First-principles data

Q: What does MS-PBEl give for a Nb-on-Hf substitution in SrHfO₃ (strontium hafnate) (space group R3̄c, #167) (sublattice concentration 1/6) (remark: doubtful: it includes the strain energy of another functional's geometry)?
A: The substitutional energy is 3.3 eV.

Task: estimate the DFT-HSE06 result for a Lu-on-Sr substitution in CuSrSb (space group P6₃/mmc, #194) (12.5% Lu substitution).
Answer: electronic density of states near the Fermi level (within about 0.4 eV) 0.309 states/eV per atom

Task: estimate the MACE-MPA-0 (machine-learned potential) result for Ir₄RuSc₆ (space group Immm, #71).
Answer: G_VRH 60.19 GPa, aggregate Young's modulus Y (VRH) 157.8 GPa, ω_max(Γ) of the simulation cell 283.4 cm⁻¹, excess enthalpy over a mechanical mixture of Immm Sc₆Ir₅ and Immm Sc₆Ru₅ -15.48 meV per atom, isotropic Poisson ratio (VRH) 0.310 and longitudinal sound velocity vl (polycrystalline) 4.793 km s⁻¹

Task: estimate the DFT-PBEsol result for a neutral missing Ga atom in AlGa₄Co (space group I4/mcm, #140) (24-atom host supercell).
Answer: electronic density of states near the Fermi level (within about 0.4 eV) 0.401 states/eV per atom

Q: What does GAM give for Ag2Au2AsF (space group Fdd2) (remark: doubtful: it includes the strain energy of another functional's geometry)?
A: The formation energy is -0.1 eV atom⁻¹.

Q: What does DFT-HSE06 give for NaLiPb2S3 (space group Cm)?
A: The G_VRH is 15.40 GPa, the aggregate Young's modulus Y (VRH) is 37.84 GPa, the isotropic Poisson ratio (VRH) is 0.229, the longitudinal sound velocity vl (polycrystalline) is 2.998 km s⁻¹, the speed of sound (shear waves, polycrystal) is 1.778 km s⁻¹ and the ΘD (elastic) is 197.1 K.

Task: estimate the DFT-r2SCAN result for a neutral missing Ba atom (14-fold site) in NiBa₄ (space group Fdd2, #43) (30-atom host supercell).
Answer: average outward movement of the atoms coordinating the defect site 0.301 Å and greatest distance moved by any host atom 0.311 Å

Q: What does HSEsol give for a (001) slab of CuBaAs (space group P2₁3, #198) (9.9-Å-thick slab)?
A: The computed smallest valence-to-conduction band gap at the same k-point is 1.693 eV.

Task: estimate the DFT-r2SCAN result for a neutral Bi-on-Y antisite in BiYLaTe (space group R3m, #160) (relative to the pure elements, supercell of 52 atoms).
Answer: defect formation enthalpy ΔHf 3.0 eV

Q: What does optB88-vdW give for Sn₄Ir₄In₂Ca (space group I4̄2m, #121)?
A: The electronic density of states near the Fermi level (within about 0.4 eV) is 0.238 states/eV per atom.

Q: What does DFT-HSE06 give for U2Ni2In (space group P4/mbm)?
A: The electronic density of states near the Fermi level (within about 0.2 eV) is 0.535 states/eV per atom, the near-EF spin polarization is 26.09 % and the largest single-site spin moment (m_max) is 1.927 Bohr magnetons.

Task: estimate the DFT-r2SCAN result for a Hf-on-Ta substitution (3-fold site) in hexagonal perovskite Ta₄Ba₅O₁₅ (sublattice concentration 1/4).
Answer: total spin moment per cell 1 Bohr magnetons and largest single-site spin moment (m_max) 0.307 Bohr magnetons

Task: estimate the TPSS result for a neutral Ru interstitial in La2Ru2GeSi (space group P4mm) (24-atom cell, from the pure elements) (remark: doubtful: it includes the strain energy of another functional's geometry).
Answer: defect formation enthalpy ΔHf 1.5 eV

Q: What does BLYP give for a (112̄0) slab of Nb₂CSb (space group R3̄m, #166) (8.2-Å-thick slab)?
A: The electronic density of states near the Fermi level (within about 0.2 eV) is 0.796 states/eV per atom.

Task: estimate the DD-r2SCANH result for a neutral Lu vacancy in KLuO2 (space group R-3m) (28-atom cell).
Answer: computed maximum gap around the Fermi energy 4.503 eV, computed E_gap (HOMO-LUMO) 1.567 eV, total spin moment per cell 3 Bohr magnetons and largest single-site spin moment (m_max) 0.507 Bohr magnetons

Task: estimate the r2SCAN-L result for the neutral P self-interstitial in Mo₅NbTaP₇ (space group P3m1, #156) (relative to the pure elements, supercell of 42 atoms) (remark: doubtful: it includes the strain energy of another functional's geometry).
Answer: defect formation enthalpy ΔHf 5.0 eV

Task: estimate the DFT (LDA) result for a (001) slab of RbSnCl₃ (rubidium tin trichloride) (space group P2₁/m, #11) (7.8-Å-thick slab) (remark: doubtful: it includes the strain energy of another functional's geometry).
Answer: surface formation energy 0.1 J m⁻²

Q: What does DFT-PBEsol give for a (112̄0) slab of SnPbMgS₃ (space group P3m1, #156) (7.9-Å-thick slab)?
A: The electron affinity (EA) is 3.4 eV.

Q: What does MS-B86bl give for Cs2BaCd2S4 (space group C2/m)?
A: The me* is 0.34 mₑ.

Task: estimate the DFT-r2SCAN result for an Y-on-Mo substitution (12-fold site) in Mo₃B₂ (space group P4/mbm, #127) (8.33% Y substitution).
Answer: electronic density of states near the Fermi level (within about 0.4 eV) 0.499 states/eV per atom

Task: estimate the DFT-PBEsol result for a neutral missing vanadium atom in Ni₉V₂Ge (space group P4/mmm, #123) (48-atom host supercell).
Answer: electronic density of states near the Fermi level (within about 0.4 eV) 0.882 states/eV per atom, total spin moment per cell 0.000 Bohr magnetons and largest single-site spin moment (m_max) 0.000 Bohr magnetons

Task: estimate the DFT-r2SCAN result for the (001) surface of RuSbAs (space group P21/c) (11.4 Å film).
Answer: average distance from each atom to its closest neighbor 2.490 Å, film thickness (nucleus to nucleus) 10.71 Å and smallest interatomic separation 2.351 Å

Q: What does DFT-PBEsol give for K2PbSnGeSe4 (space group Cm)?
A: The excess enthalpy over a mechanical mixture of C2/m K₂PbSn₂Se₄ and C2/m K₂PbGe₂Se₄ is -3.114 meV per atom.

Task: estimate the DFT-HSE06 result for a (001) slab of Li₂O (lithium oxide) (space group P4₂/mnm, #136) (18.4-Å-thick slab).
Answer: average distance from each atom to its closest neighbor 1.855 Å, film thickness (nucleus to nucleus) 16.63 Å and smallest interatomic separation 1.741 Å